Simulation summary

| formula | symmetry | system | method | result | experiment |
|---|---|---|---|---|---|
| lithium orthovanadate | P6₃mc, No. 186 | temperature: 300 | r2SCAN | lattice thermal conductivity in its best direction at 300 K by the Boltzmann equation in r2SCAN 20.49 W/(m K); lattice thermal conductivity in its worst direction at 300 K by the Boltzmann equation in r2SCAN 13.67 W/(m K); ratio of the best direction's lattice thermal conductivity to the worst's at 300 K by the Boltzmann equation in r2SCAN 1.50; mean lattice thermal conductivity with one isotope of each element at 300 K by the Boltzmann equation in r2SCAN 16.19 W/(m K); mean width of the phonons, as a share of their frequency, at 300 K by the Boltzmann equation in r2SCAN 1.2 %; share of the lattice thermal conductivity that is tunnelling between modes at 300 K by the Boltzmann equation in r2SCAN 3 % | - |
| silver perrhenate | Pnma, No. 62 | - | r2SCAN+rVV10 | computed band gap 3.2 eV | - |
| LuAc2GaO6 | Fm-3m | - | r2SCAN | density 9.66 g/cm³; energy above competing phases 82 meV/atom; cohesive energy 6.41 eV/atom | - |
| Bi₄Re₂O₁₃ | Pc, No. 7 | - | r2SCAN, of the electrons alone, at long wavelengths | birefringence 0.044; refractive index 2.040 | - |
| Cs₂LiAlAs₂ | Ibam, No. 72 | start: r²SCAN | G0W0@r2SCAN | least direct gap by G0W0 from r2SCAN 2.77 eV; excess of the least direct gap over the band gap by G0W0 from r2SCAN 0.17 eV | - |
| chromium(VI) oxide | Ama2, No. 40 | - | r2SCAN | computed least direct gap 2.46 eV | band gap = 2.0 eV |
| VCrH₃ | P4/nmm, No. 129 | - | r2SCAN | formation energy -0.1 eV per atom | - |
| K3AuC14 | P2 | wavelength: 633, thickness: 10 | PBEsol, from the optical spectrum | plasma energy of the free electrons 2.70 eV | - |
| rhombohedral cesium lead trifluoride | - | - | r2SCAN | electronic permittivity 2.79; lowest optical vibration at Γ 59 cm⁻¹; highest vibration at Γ, with the longitudinal shift 410 cm⁻¹ | - |
| ordered Ge₀.₇₅Si₀.₂₅AsSe | Pnn2, No. 34 | - | HSE06 | computed least direct gap 2.42 eV | - |
| MoSiO₄ | P1̄, No. 2 | - | r2SCAN | volume 10 Å³ per atom | - |
| BiTh₂AsN₂ | P4̄m2, No. 115 | - | r2SCAN+rVV10 | computed band gap 0.0 eV | - |